Calculated properties

Within HSE06, substitutional Ba in C (space group Fd3̄m, No. 227) (defect charge +2, spin magnetic moment 2 μB) (remark: from a small supercell, whose images affect the defect strongly) is found to have a Ba–C distance to the 4 nearest C neighbors of 2.08 Å and a Ba–C stretching force constant for the 4 nearest C neighbors of 17.4 eV/Å².